DFT results

Compound & Symmetry & Theory & Calculated band gap [eV] \\
\hline
Ag2Br3Cl6 & C2/c, No. 15 & r²SCAN+rVV10 & 0.00 \\